compound & symmetry & method & result \\
\hline
BiPaO4 & R-3m & r2SCAN meta-GGA & electronic part of the relative permittivity (ε$_{el}$) 6.19; min ω$_{opt}$(Γ) 51 cm-1; maximum zone-center phonon frequency with LO-TO splitting 592 cm-1 \\
Be$_{3}$Li$_{2}$K$_{2}$F$_{10}$ & Fdd2 & r2SCAN meta-GGA & electronic part of the relative permittivity (ε$_{el}$) 1.82 \\
BiB$_{2}$O$_{4}$F & P3$_{2}$ & HSE06 hybrid DFT & electronic part of the relative permittivity (ε$_{el}$) 3.44; min ω$_{opt}$(Γ) 83 cm-1; maximum zone-center phonon frequency with LO-TO splitting 1186 cm-1 \\
GaInCdSe$_{4}$ & I$\bar{4}$ & r2SCAN meta-GGA & electronic part of the relative permittivity (ε$_{el}$) 6.82 \\
tetragonal YLiO$_{2}$ & - & r2SCAN meta-GGA & electronic part of the relative permittivity (ε$_{el}$) 3.53; lowest optical phonon frequency -56 cm-1; maximum zone-center phonon frequency with LO-TO splitting 697 cm-1 \\
VTlO$_{3}$ & Cm & r2SCAN meta-GGA & electronic part of the relative permittivity (ε$_{el}$) 6.29 \\
Sr2ScAsO6 & I4/m & DFT (PBEsol) & electronic part of the relative permittivity (ε$_{el}$) 4.42; min ω$_{opt}$(Γ) 17 cm-1; maximum zone-center phonon frequency with LO-TO splitting 791 cm-1; average frequency of the IR-active modes 190 cm-1 \\
zircon-type VLuO$_{4}$ & I4$_{1}$/amd & r2SCAN meta-GGA & electronic part of the relative permittivity (ε$_{el}$) 4.14; min ω$_{opt}$(Γ) 97 cm-1; maximum zone-center phonon frequency with LO-TO splitting 972 cm-1 \\
Ba$_{2}$Li$_{3}$F$_{7}$ & P$\bar{4}$2$_{1}$m & r2SCAN meta-GGA & electronic part of the relative permittivity (ε$_{el}$) 2.10; min ω$_{opt}$(Γ) 51 cm-1; maximum zone-center phonon frequency with LO-TO splitting 645 cm-1; average frequency of the IR-active modes 154 cm-1 \\
AlCuP$_{4}$ & P4$_{3}$ & r2SCAN meta-GGA & electronic part of the relative permittivity (ε$_{el}$) 10.44; min ω$_{opt}$(Γ) 66 cm-1; maximum zone-center phonon frequency with LO-TO splitting 483 cm-1 \\
GeSi$_{2}$O$_{6}$ & P2$_{1}$/c & r2SCAN meta-GGA & electronic part of the relative permittivity (ε$_{el}$) 2.54; min ω$_{opt}$(Γ) 65 cm-1; maximum zone-center phonon frequency with LO-TO splitting 1227 cm-1 \\
SnPb$_{2}$F$_{6}$ & Aem2 & r2SCAN meta-GGA & electronic part of the relative permittivity (ε$_{el}$) 3.34; min ω$_{opt}$(Γ) 24 cm-1; maximum zone-center phonon frequency with LO-TO splitting 416 cm-1; smallest eigenvalue of the total (electronic + ionic) static dielectric tensor 14.79 \\